{"compound": "KSr2AsO", "space_group": "P4/mmm, tetragonal", "method": "SevenNet-l3i5+D3(BJ) (machine-learned potential)", "softest optical mode frequency at q = 0 (negative if unstable) [cm-1]": 14.77}
{"compound": "Sc2SiO5", "space_group": "Cmc21", "method": "r2SCAN", "remark": "without LO-TO splitting", "highest Γ-point phonon frequency [cm-1]": 1018}